DFT results

W in place of one Ti atom 4.2 Å below the Al-terminated γ-TiAl(110) surface (indices of the four-atom cell) was studied in BEEF-vdW on rescaled rev-vdW-DF2 geometries (remark: the same calculation in rev-vdW-DF2 missed its lab check on pure metals), where its substitutional formation energy E_form (W supplied by solid tungsten, Ti removed to solid titanium) equals 0.66 eV.
Within rev-vdW-DF2, Zn in place of one Ir atom in the top plane of the Ir(111) surface (remark: this method missed its lab check on pure metals) is found to have a substitutional formation energy E_form (Zn supplied by solid zinc, Ir removed to solid iridium) of -0.77 eV and a solute segregation energy (zero at the corresponding site 4.4 Å deep, negative where this site is more stable) of -0.96 eV.